First-principles data

crystal; space group; system; theory; result
TaPt2Se3Te3; P3m1; -; r²SCAN+rVV10; electronic DOS in a window of about ±0.2 eV centered on the Fermi energy 0.425 states/eV per atom
RuRh2Al3; P-3m1; on the lattice of RuNi2Al3; GGA-PBEsol; electronic DOS in a window of about ±0.2 eV centered on the Fermi energy 0.178 states/eV per atom
yttrium disilicide; P6/mmm; under uniaxial strain of +2% in the [0001] direction; LDA+SOC; "electronic DOS in a window of about ±0.2 eV centered on the Fermi energy 0.583 states/eV per atom; mean magnitude of the group velocity on the Fermi surface 6.980 10⁵ m/s"
Ta2MoOs; Fm-3m; +3% biaxial strain in the (111) plane; r²SCAN; "electronic DOS in a window of about ±0.2 eV centered on the Fermi energy 0.222 states/eV per atom; mean magnitude of the group velocity on the Fermi surface 4.851 10⁵ m/s; strain energy 39.89 meV/atom; mean in-plane stress (negative in compression) 12.80 GPa"